Simulation summary

| Crystal | Space group | Case | Theory | Remark | Highest phonon wavenumber at q = 0 (without LO–TO splitting) [1/cm] |
|---|---|---|---|---|---|
| YPd5Te | P4/mmm | - | MACE-MPA-0 (machine-learned potential) | without LO-TO splitting | 171 |
| UNi4Al | F-43m | +2% biaxial strain in the (001) plane | DFT-PBEsol | without LO-TO splitting | 371 |
| Bi2 Hf4 In1 Zr2 | #38 | - | MACE-MPA-0 (machine-learned potential) | without LO-TO splitting | 196 |
| Fe1 Ge1 Ti1 | #194 | - | MACE-MPA-0 (machine-learned potential) | without LO-TO splitting | 314 |
| Cd2 In1 O6 Ta1 | #146 | - | PET-OMat-S (machine-learned potential) | without LO-TO splitting | 736 |
| ordered In0.8Ga0.2N | #166 | - | MACE-MPA-0 (machine-learned potential) | without LO-TO splitting | 508 |
| Pb5 S2 Se4 Sn1 | #12 | - | PET-MAD-S 1.6 (machine-learned potential) | without LO-TO splitting | 185 |
| Co1 Fe4 Ti1 | #216 | - | PET-OMat-S (machine-learned potential) | without LO-TO splitting | 425 |
| Fe1 Mn2 Pd2 Pt1 | #99 | - | MACE-MPA-0 (machine-learned potential) | not the ground state; without LO-TO splitting | 220 |
| Ag2 Sn1 Te4 Ti1 | #42 | - | DFT-PBEsol | without LO-TO splitting | 273 |
| Ba1 Bi1 Cd1 Na1 | #129 | - | DFT-PBEsol | without LO-TO splitting | 137 |
| Mg5 O6 V1 | #12 | - | PET-OMat-S (machine-learned potential) | without LO-TO splitting | 549 |
| Ni3 Pt2 Y3 | #189 | - | SevenNet-0 (machine-learned potential) | without LO-TO splitting | 246 |
| PbCdZn2Se4 | P3m1 | - | MACE-MPA-0 (machine-learned potential) | without LO-TO splitting | 197 |
| Mn4 Ni4 Pd1 Pt1 | #83 | - | DFT (LDA) | without LO-TO splitting | 289 |
| Cu2 Ni1 Sn1 | #123 | -1.5% uniaxial strain along [110] | DFT-PBEsol | without LO-TO splitting | 238 |
| Ba4 Cu1 Mg3 | #123 | - | DFT-HSE06 | without LO-TO splitting | 157 |
| Fe2 O5 Y2 | #84 | - | DFT-r2SCAN | doubtful; without LO-TO splitting | 876 |
| ordered SnHgSe0.5Te1.5 | #166 | - | PET-MAD-S 1.6 (machine-learned potential) | without LO-TO splitting | 135 |
| Be4 Cs1 Sb3 | #123 | - | SevenNet-0 (machine-learned potential) | without LO-TO splitting | 433 |
| C3 Ge5 | #215 | - | GFN1-xTB (tight binding) | without LO-TO splitting | 512 |
| Ba1 Ge1 O5 Zr1 | #15 | - | rigid-ion Morse (force field) | without LO-TO splitting | 932 |
| CoPtCuAl3 | Cmmm | - | PET-OMat-S (machine-learned potential) | without LO-TO splitting | 358 |
| ordered NbCoSi0.5Ge0.5 | #115 | - | DFT-PBEsol | without LO-TO splitting | 358 |
| Br6 Ti1 Zn1 | #225 | - | DFT-PBEsol | without LO-TO splitting | 230 |
| C8H7BrO2 | #2 | at 2 GPa | PET-OMat-S+D3(BJ) (machine-learned potential) | without LO-TO splitting | 3172 |
| Al3 Co4 Si1 | #146 | - | PET-OMat-S (machine-learned potential) | without LO-TO splitting | 413 |
| Ag2 Al8 Ni2 Ru1 W3 | #69 | - | DFT-PBEsol | without LO-TO splitting | 378 |
| Al4 Cu1 Pt5 | #123 | - | DFT-HSE06 | without LO-TO splitting | 367 |
| ordered HfGa0.5Al1.5 | #166 | - | DFT-HSE06 | without LO-TO splitting | 475 |
| Mn1 O8 Rh2 Se1 | #10 | - | MACE-MPA-0 (machine-learned potential) | doubtful; without LO-TO splitting | 528 |
| Fe1 Ga5 Y3 | #189 | - | SevenNet-l3i5 (machine-learned potential) | without LO-TO splitting | 174 |